Simulation summary

Q: What does r2SCAN meta-GGA give for B2 O6 Si1 Sr1 (space group R-3, No. 148)?
A: The hydrostatic bulk modulus is 129 GPa.

Q: What does r2SCAN meta-GGA give for F15 In1 Zr3 (space group R-3c, No. 167)?
A: The hydrostatic bulk modulus is 98.1 GPa.